First-principles data

With DFT-PBEsol, we obtain for Se substituting for O (next to 2 Ir) in Y2Ir2O7 (Fd-3m) (1 in 28) a substitution energy E_sub of 4.57 eV.
Calculations on tetragonal Ta2V (P4/mmm) with HISS yield a cell volume per atom of 16.5 Å³ per atom.
Calculations on a Mn_Bi center in tetragonal Bi2O2Te (I4/mmm) (site fraction 1/10) with r²SCAN+rVV10 (remark: doubtful: it includes the strain energy of another functional's geometry) yield a substitution energy E_sub of -0.84 eV.
Calculations on a Pb_Ag center in hexagonal Co2AgAl (P-6m2) (site fraction 1/9) with PET-OMat-S (machine-learned potential) yield a substitution energy E_sub of 0.37 eV.